DFT results

LiPN2 (I-42d), (110) surface, 4.8 Å film
functional: PBE
average nearest-neighbor distance: 1.690 angstrom
film thickness measured between the outermost atomic centers: 3.908 angstrom
shortest interatomic distance: 1.529 angstrom

(001)-oriented FeB-type HfSi surface, 10.5 Å film
functional: PBE
average nearest-neighbor distance: 2.570 angstrom
film thickness measured between the outermost atomic centers: 9.531 angstrom
shortest interatomic distance: 2.430 angstrom

(110)-oriented HP3-SiS2 surface, 10.0 Å film
functional: PBE
average nearest-neighbor distance: 2.095 angstrom
film thickness measured between the outermost atomic centers: 9.806 angstrom
shortest interatomic distance: 1.951 angstrom

Nb, slab cut parallel to the (110) plane, about 12 Å thick, with Fe for the outermost Nb
functional: PBE
average nearest-neighbor distance: 2.594 angstrom
thickness between the outermost atoms: 8.546 angstrom
nearest-neighbour distance from a substitution site to the rest of the slab: 2.527 angstrom

(0001)-oriented hexagonal Mn3Pt surface (P6_3/mmc, #194), 8.0 Å film
functional: PBEsol
remark: doubtful
average nearest-neighbor distance: 2.350 angstrom
film thickness measured between the outermost atomic centers: 6.022 angstrom
shortest interatomic distance: 2.282 angstrom

Cs2Se (Pnma), (001) surface, 5.3 Å film
functional: r2SCAN
average nearest-neighbor distance: 3.455 angstrom
film thickness measured between the outermost atomic centers: 3.243 angstrom
shortest interatomic distance: 3.455 angstrom

(001)-oriented tetragonal Hf3C2N surface (I4/mmm, #139), 20.6 Å film
functional: PBEsol
average nearest-neighbor distance: 2.242 angstrom
film thickness measured between the outermost atomic centers: 18.26 angstrom
shortest interatomic distance: 2.147 angstrom

(110)-oriented tetragonal ordered Hf0.5Zr0.5Zn surface (P4mm, #99), 4.3 Å film
functional: PBE
average nearest-neighbor distance: 2.790 angstrom
film thickness measured between the outermost atomic centers: 2.186 angstrom
shortest interatomic distance: 2.676 angstrom

(110)-oriented orthorhombic ordered Hf0.5Ti0.5Si2 surface (F222, #22), 6.3 Å film
functional: PBEsol
average nearest-neighbor distance: 2.483 angstrom
film thickness measured between the outermost atomic centers: 5.614 angstrom
shortest interatomic distance: 2.416 angstrom

(001)-oriented orthorhombic CaC2 surface (Cmcm, #63), 7.1 Å film
functional: PBE
average nearest-neighbor distance: 1.718 angstrom
film thickness measured between the outermost atomic centers: 5.640 angstrom
shortest interatomic distance: 1.310 angstrom

stishovite (SiO2) (P4_2/mnm, #136), (001) face, 5.4 Å film
functional: PBEsol
average nearest-neighbor distance: 1.675 angstrom
film thickness measured between the outermost atomic centers: 6.069 angstrom
shortest interatomic distance: 1.675 angstrom

(11-20)-oriented trigonal ordered ZnS0.5Se0.5 surface (P3m1, #156), 3.9 Å film
functional: PBE
average nearest-neighbor distance: 2.304 angstrom
film thickness measured between the outermost atomic centers: 2.492 angstrom
shortest interatomic distance: 2.268 angstrom